DFT results

BeHg2ZnSeTe3 [Pm, No. 6]
functional: HSE06 hybrid DFT
ΔE_mix vs. Pmm2 Hg3ZnSeTe3 and Pmm2 Be3ZnSeTe3: 12.16 meV per atom